Computed values

We ran r2SCAN on an extra Si atom in amorphous Mo2C (relaxed from the largest voids, mean over sites) (remark: a learned potential made the glass) and found that its Bader charge of Si (at rest) is 0.20 e, its Bader volume of Si (at rest) is 11.8 Å³, its magnetic moment of Si (at rest) is 0 μB and its distance from Si to its nearest atom (at rest) is 2.13 Å.
We ran r2SCAN on Ga on Zr's site next to La on Zr's site in monoclinic ZrO2 (space group P21/c) (charge -2) (remark: such values missed their lab check, which had only other elements) and found that its initial-state Zr 3d binding-energy shift from the perfect crystal (one atom 2.9 Å from the defect's centre) is -0.67 eV, its initial-state Zr 3d binding-energy shift from the perfect crystal (one atom 3.0 Å from the defect's centre) is -0.41 eV and its initial-state Zr 3d binding-energy shift from the perfect crystal (one atom 4.6 Å from the defect's centre) is -0.54 eV.
When the reaction Ir(Me-amd)(CO)2* → Ir(CO)2* + Me-amd* on Ir(111) precovered with 7.4 O per nm² (1.61 nm² cell, Me-amd: N,N'-dimethylacetamidinate) is calculated with optB88-vdW//rev-vdW-DF2 (remark: the same calculation in rev-vdW-DF2 missed its lab check on clean surfaces' barriers; DFT didn't follow the whole path), the activation barrier from the adsorbed reactant is 0.92 eV and the energy of the transition state relative to the gas-phase reactant is -1.33 eV.
We ran RPBE//r²SCAN+rVV10 on the reaction Sb(CH3)3(g) → Sb(CH3)2* + CH3* (dissociative adsorption; Sb(CH3)2 goes to the Si rest atom and CH3 to the Si adatom) at an adatom and the nearest rest atom (bare Si and bare Si) on clean Si(111)-(2×2) with adatoms (lateral cell area of 1.54 nm²) (remark: not checked against measurements; the path was followed in a higher electronic state; the surface has already gained unpaired spins) and found that its adsorption energy before reaction (negative if bound) is -0.10 eV.
We ran LAK on r²SCAN geometries on a Zn atom (with a share of the trapped electrons; neighbours O at 2.01, 2.08 and 2.15 Å; nearest metal In at 2.61 Å; 5.16 Å from the defect) at interstitial H (charge -1; as a hydroxyl; nearest metals Zn at 2.3 Å, Zn at 2.5 Å, Zn at 2.5 Å, Zn at 2.5 Å and In at 2.8 Å) in amorphous indium zinc oxide with an atomic In:Zn ratio of 1:5 (remark: such values missed their lab check; a learned potential made the glass; it may ionize in a larger cell; metals trap two of the electrons, and in HSE06 such forms are almost never as stable as charge +1; includes a lasting rearrangement of the glass) and found that its quadrupole coupling C_Q of ⁶⁷Zn is -15.7 MHz and its field-gradient asymmetry η is 0.12.
When an H atom (neighbours Ga at 1.57 Å (which has 3 O); nearest O at 2.49 and 2.64 Å) at an O vacancy with one H 6.0 Å away (charge 0; as H on metal; the missing O was bonded to 1 In and 2 Ga; the metals nearest to the vacant site are In at 2.0 Å, Zn at 2.2 Å, Ga at 2.5 Å, Ga at 3.0 Å and In at 3.1 Å) in amorphous In-Ga-Zn oxide (In:Ga:Zn = 2:3:1) is calculated with LAK on r²SCAN geometries (remark: a learned potential made the glass; this form is never the stable one in HSE06), the net s spin on the atom (in its PAW sphere) is 0.001 electrons.
We ran optB86b-vdW on r²SCAN geometries on Cd diffusing by the vacancy mechanism in hexagonal Ti₂AlN (space group P6₃/mmc) (substitutional on the Al site, paired with V_Al) (remark: not checked against measurements) and found that its solute-vacancy binding energy (positive if they attract) is 0.04 eV.
We ran detailed balance with unit sticking on RPBE//rev-vdW-DF2 on CH₃NCH₂ adsorbed on the Al/Ru-terminated RuAl(110) surface (remark: the same calculation in rev-vdW-DF2 missed its lab check on binding energies) and found that its log10 of the desorption rate constant in s⁻¹ (200 °C) is 9.1, its log10 of the desorption rate constant in s⁻¹ (300 °C) is 10.6 and its log10 of the desorption rate constant in s⁻¹ (400 °C) is 11.7.
When an excess Sb atom in non-crystalline Ru₅₀Ta₅₀ (relaxation started from the biggest holes in the network, averaged over sites) is calculated with PBEsol on r²SCAN geometries (remark: not checked against measurements; a learned potential made the glass), the solution energy (against bulk Sb) is 0.38 eV and the solution energy at the easiest hop's saddle (against bulk Sb) is 1.96 eV.
We ran TASK on a Ge vacancy near the interface of pseudomorphic Si0.5Ge0.5 on Si(001) (3.5 Å into the Si0.5Ge0.5 from interface 1) (remark: one site in one model; the same calculation in HSE06 missed its lab check) and found that its transition level above valence band of Si0.5Ge0.5 (-1/-2) is 0.22 eV.
We ran HSE06-D3(BJ)//r²SCAN+rVV10 with a ωB97M-V cluster correction on the etch step (*N)2(*NH)SiF + HF(g) + HF(g) → (*N)(*NH)SiF2 + *NH + HF(g) (HF breaking the Si-N back bond (to *N), with a second HF as the proton's relay) on F/NH-terminated β-Si₃N₄(0001) (6.0 F/nm², 6.0 NH/nm²) (1.50 nm² slab model) (remark: not checked against measurements; a better way to the gas may need less; the product has a lower form) and found that its desorption energy of the gaseous product is 0.30 eV.
We ran RPBE//r²SCAN+rVV10 on the etch step (*O)2SiF2 + F(g) → (*O)SiF3 + *O• (F• breaking the Si-O back bond, from the Si side; once the site has reacted with 1 HF) on amorphous SiO₂ with 4.1 F/nm² (four-coordinate silicon site, initial bond distances 1.56 and 1.57 Å to fluorine, 1.60 and 1.60 Å to oxygen, 1.45 nm² cell) (remark: not checked against measurements; one patch of a glass that a learned potential made; one site of one small amorphous model; the surface is metastable, as it has a lower form) and found that its adsorption energy before reaction (negative if bound) is -0.16 eV and its reaction energy (from the separated reactants to the product) is -0.79 eV.